Simulation summary

TmLuOs (Pnma), (112) surface; r2SCAN meta-GGA; WF: 3.44 eV
(101) Au4Mg5Ge surface (C2/m); r2SCAN meta-GGA; WF: 4.02 eV
(20-1) IrY2Ge2 surface (C2/m); r2SCAN meta-GGA; WF: 2.83 eV
Sr3Zn4Ge4 (Immm), (011) surface; r2SCAN meta-GGA; WF: 2.41 eV
Ti3Ru (Immm), (010) surface; r2SCAN meta-GGA; WF: 4.49 eV
Y6Al2N (Fm-3m), (311) surface; r²SCAN+rVV10; WF: 3.21 eV
Cu2GeTe2Se (Imm2), (010) surface; r2SCAN meta-GGA; WF: 4.87 eV
(010) In9Ir4Nd11 surface (Cmmm); r2SCAN meta-GGA; WF: 2.47 eV
(103) Zr2BiO2 surface (I4/mmm); r²SCAN+rVV10; WF: 3.58 eV
(041) Bi3Pd2Sr3 surface (Cmcm); r2SCAN meta-GGA; WF: 3.03 eV
(021) TaTi3N2 surface (P21/m); r2SCAN meta-GGA; WF: 3.19 eV
(310) GaFeMn4 surface (C2/m); r2SCAN meta-GGA; WF: 4.41 eV
(100) RuSc5 surface (C2/m); r²SCAN+rVV10; WF: 3.14 eV
ThGe2 (thorium digermanide) (Cmmm), (110) surface; r²SCAN+rVV10; WF: 4.39 eV
Ti3MoIr2 (P-3m1), (11-21) surface; r2SCAN meta-GGA; WF: 3.87 eV
WMo (Cmmm), (010) surface; r2SCAN meta-GGA; WF: 4.71 eV
(133) TaTiSi surface (Fddd); r2SCAN meta-GGA; WF: 4.16 eV
(211) Ru2NbSc surface (Fm-3m); r2SCAN meta-GGA; WF: 3.52 eV
LaSc2O4 (Cmcm), (130) surface; r²SCAN+rVV10; WF: 2.60 eV
(101) Al6TaHf surface (P4/mmm); GGA-PBEsol; WF: 4.31 eV
(010) Re2ScO6 surface (P21/c); r²SCAN+rVV10; WF: 5.67 eV
(116) Rh4Mg3As surface (I4/mmm); r2SCAN meta-GGA; WF: 3.97 eV
(100) CoSi4 surface (I4/mmm), without spin polarization; r2SCAN meta-GGA; WF: 4.74 eV
(011) Al2Ca2BaSi2 surface (Immm); r2SCAN meta-GGA; WF: 2.05 eV